compound & space group & theory & remark & E$_{form}$ [eV/atom] & measured \\
\hline
Ti$_{2}$FeCo$_{2}$ & Immm, orthorhombic & DFT (PBEsol) & - & -0.23 & - \\
FeCo$_{6}$Ni$_{2}$ & Immm, orthorhombic & DFT (PBEsol) & doubtful: two programs disagree under PBEsol & 0.02 & - \\
YSi$_{2}$ & C2/m, monoclinic & DFT-LDA & - & -0.64 & - \\
MnPt$_{15}$ & Pm$\bar{3}$m, cubic & SevenNet-l3i5 (machine-learned potential) & - & 0.00 & - \\
SrMnAlIn$_{2}$ & P4/mmm, tetragonal & PET-OMat-S (machine-learned potential) & not the ground state & -0.13 & - \\
Al$_{6}$P$_{2}$AsSb$_{3}$ & P3m1, trigonal & hybrid DFT (HSE06) & - & -0.41 & - \\
LaPdAl & C2/m, monoclinic & DFT (PBEsol) & - & -0.74 & - \\
Ca$_{2}$CuF$_{8}$ & C2/m, monoclinic & DFT (PBEsol) & - & -2.62 & - \\
NbSi2O6 & P-31m & RPA@r2SCAN & - & -2.78 & - \\
Co$_{3}$NiCu$_{2}$ & P4mm, tetragonal & PET-OMat-S (machine-learned potential) & - & 0.06 & - \\
Sr$_{2}$PdGa$_{3}$ & P6$_{3}$/mmc, hexagonal & PET-MAD-S 1.6 (machine-learned potential) & - & -0.61 & - \\
Cu$_{2}$Te & C2/m, monoclinic & r2SCAN+D3(BJ) & - & -0.03 & Cu2Te (phase not stated): formation enthalpy = -0.145 eV/atom (298 K) \\